Formula & Space group & Method & Remark & Mixing enthalpy with respect to C2/m Mg₃Au₂Ge₄ and C2/m Mg₃Au₂In₄ [meV/atom] \\
\hline
Au₂Ge₂In₂Mg₃ & Cm, no. 8 & MS1 & doubtful: it includes the strain energy of another functional's geometry & 12.08 \\